First-principles data

Compound & Symmetry & System & Functional & Result & experiment \\
\hline
Sr$_2$TiSnO$_6$ & Fm$\bar{3}$m & on the lattice of Sr2ZrSnO6 & r2SCAN meta-GGA & calculated energy band gap 3.03 eV & - \\
titanium(IV) oxide & P4$_2$/mnm & on the lattice of SnO2 & DFT-LDA & harmonic average of the effective mass of holes over crystal directions 2.504 mₑ & unstrained TiO2 (anatase, I41/amd): hole mass = 0.8 m_e (298 K) \\